{"compound": "Fr2SnAs2", "space_group": "Ibam", "method": "r2SCAN+rVV10", "avg. Bader charge (Fr) [e]": 0.74, "avg. Bader charge (Sn) [e]": 0.70, "avg. Bader charge (As) [e]": -1.09}